DFT results

| crystal | system | theory | remark | most stable defect charge state with the Fermi energy at the amorphous InGaZnO4 valence-band edge [e] |
|---|---|---|---|---|
| O-site N with added F close to the a-Al2O3/a-InGaZnO4 interface | 6.5 Å into the amorphous InGaZnO4 from interface 1 | TASK | one site in one model; shallow levels aren't counted; includes a wider rearrangement of the stack; its depth differs with its charge | 6 |